First-principles data

Cu2CaSe2 [P-3m1, No. 164] was studied in DFT-PBEsol, where its V/N equals 19 Å³/atom. Within EV93, HfSrBaS4 [P21/m, No. 11] is found to have a m_e* of 0.72 m_e. Within DFT-r2SCAN, CdLaZn4 [P4/mmm, No. 123] is found to have a V/N of 19 Å³/atom. Within MACE-MPA-0 (machine-learned potential), NbKSe3 [R-3, No. 148] (remark: doubtful) is found to have a lowest ω_opt(Γ) (< 0 if imaginary) of 11.15 1/cm. Within DFT-PBEsol, Cd4SSe3 [Pmn21] (at 3 GPa) (remark: without LO-TO splitting) is found to have an ω_max(Γ) of 290 1/cm. Within DFT-r2SCAN, PdCaSi [P4/nmm, No. 129] is found to have a room-temperature resistivity of 32 μΩ·cm. Within DFT-HSE06, MgV2O6 [C2/m] is found to have a theoretical bandgap energy of 4.1 eV. Within DFT-r2SCAN, Ru2MoW3 [Cmmm, No. 65] (in the Nb3MoRu2 lattice) is found to have a lowest ω_opt(Γ) (< 0 if imaginary) of -74.16 1/cm.